Computed values

Formula & Symmetry & System & Theory & Mean outward relaxation of the nearest neighbours around the defect [Å] & Displacement d_max of the most displaced host atom [Å] \\
\hline
ordered W0.25Mo0.75C & Pmm2, No. 25 & neutral vacant molybdenum site (site 1 of 2), 32-atom supercell & PBE & 0.106 & 0.113 \\
ordered Hf0.125Ti0.875Si & Pm, No. 6 & neutral vacant silicon site (site 3 of 8), 32-atom supercell & r2SCAN & -0.015 & 0.166 \\
GaAlP2 & R3m & neutral Ga-on-P antisite (next to 1 Al and 3 Ga), 28-atom cell & PBEsol & 0.083 & 0.120 \\
SnSTe & P3m1, No. 156 & neutral tellurium-on-sulfur antisite defect (site 1 of 2), 24-atom supercell & PBE+D3(BJ) & 0.060 & 0.143 \\